DFT results

Calculations on a gold-for-zinc substitution in rhombohedral ZnInGaO4 (indium gallium zinc oxide) in R3m (ordered host, 1×10²⁰ defects per cm³ in charge state +1, excluding free-carrier scattering) with r2SCAN + T-matrix and Boltzmann transport (remark: this method missed its lab check on dopants that give free carriers; the defect's scattering is probably a little low; the real, disordered material conducts heat much less well) yield a lattice thermal conductivity at 300 K (along c) of 13.8 W/(m K).
Calculations on the reaction Y-O + NH3 → Y-NH2 + H-O of one molecule with one Y-O bond in glassy Y2Si2O7 (one representative scissile bond (2.3 Å), attacked Y centre bound to 7 O, leaving-group O bound to 4 Y at 98°, 105° and 125° to the scissile bond) with PBE0-D3(BJ) on r2SCAN+rVV10 geometries (remark: a learned potential made the glass) yield a theoretical gap of the cell at Γ (before the molecule comes) of 6.87 eV and a theoretical gap of the cell at Γ (with the molecule beside it, before it reacts) of 6.67 eV.
Calculations on an In atom (bonded to 6 O; 3.52 Å from the defect) at an O vacancy holding one H (charge +1; as H on metal; the missing O was bonded to 3 In and 1 Ga; nearest metals In at 2.0 Å, In at 2.1 Å, Ga at 2.4 Å, In at 2.6 Å and In at 3.8 Å) in amorphous In-Ga-O with In:Ga = 1:1 with LAK on r2SCAN geometries (remark: such values missed their lab check, which had only other elements; a learned potential made the glass) yield a quadrupole coupling C_Q of ¹¹⁵In of -77 MHz.
Calculations on aqueous acid attack by H3O⁺ on cluster-modeled InN (In(OH)2(H2O)-NHIn(OH)2(H2O)) with hydrolytic In-N bond rupture (1 M etchant, +3 explicit H2O, hydrolytic cleavage) with LC-ωPBE-D3(BJ)/SMD//B3LYP-D4 (remark: this method missed its lab check; the metal has fewer neighbors than in many solids, so may react far more easily than its film; the metal may hold too few waters; ωB97M-V's barriers on metals are below measured ones; forms with a further bridge, which can be much lower, were left out) yield a Gibbs energy barrier at 25 °C (largest rise from the reactants or any minimum reached first) of 83.7 kJ/mol and a log10 of the Eyring rate per bond in s⁻¹ (25 °C, 1 mol/L of etchant) of -1.9.